Simulation summary

MgO [Fm-3m], Fe migration by the interstitial mechanism, path: the lowest for long-range travel, charge +2 / r²SCAN (remark: a rival form or path lies close; the supercell may bias an open shell's anisotropy; not checked against measurements) / biaxial strain sensitivity of the activation energy for migration, (001) plane, tension positive, signed minimum over orientations: -119 meV/% / strain derivative of the migration barrier for biaxial strain in the (001) plane (tensile positive), maximum over orientations: 42 meV/% / minimum strain derivative of the migration barrier over orientations, uniaxial stress along [110] (tensile strain positive): -57 meV/% / max. dE_m/dε over orientations (uniaxial stress ∥ [110], tensile ε > 0): 25 meV/%